Computed values

Q: What does SevenNet-l3i5 (machine-learned potential) give for Ge substituting for Al (next to 8 Al and 4 V) in VAl2 (Fddd) (1 in 32)?
A: The energy of substitution is 0.12 eV.